## C14 Mg2Y [P63/mmc], neutral Mg-on-Y antisite, 36-atom cell
MS2 results
N(E) within ~0.4 eV of EF: 0.933 states/eV per atom

## tetragonal KNaH2(110) surface [P4/mmm, no. 123], film thickness 15.4 Å
rSCAN results
remark: doubtful: it includes the strain energy of another functional's geometry
E_surf: 0.1 J/m²